First-principles data

Calculations on Br-covered Si(111) at 1.3 Br atoms/nm², starting from the clean (2×2) reconstruction with adatoms and rest atoms (1.53 nm² supercell) with r²SCAN+rVV10 (remark: from a provisional projection) yield a Br-Si ICOHP (avg.), added Br attached to 1 Si of -5.96 eV and an average Br–Si ICOBI of added Br atoms coordinated to 1 Si of 0.88.